Formula & Space group & Case & measured & Functional & Calculated band gap [eV] \\
\hline
Hf2TaNbGe2 & Immm & +1.5% shear strain between [001] and [010] & - & hybrid DFT (HSE06) & 0.00 \\
SrZn$_2$GaGe & Fmm2 & - & - & HSEsol & 0.00 \\
MgHg$_3$S$_4$ & I$\bar{4}$2m & - & - & r2SCAN0+SOC & 2.22 \\
V$_2$NbC$_2$ & C2/c & - & - & DFT (r2SCAN) & 0.00 \\
HfTi$_2$NbN$_4$ & P3m1 & - & - & HISS & 0.00 \\
8H-ZnS & - & -3.6% biaxial strain in the (10-10) plane & unstrained ZnS (8H, P63mc): band gap 3.83 eV & hybrid DFT (HSE06) & 3.35 \\
Ca$_2$SnI$_6$ & C2/m & - & - & MS2 & 2.59 \\
SrCu$_3$ & R$\bar{3}$m & - & - & DFT-PBEsol & 0.00 \\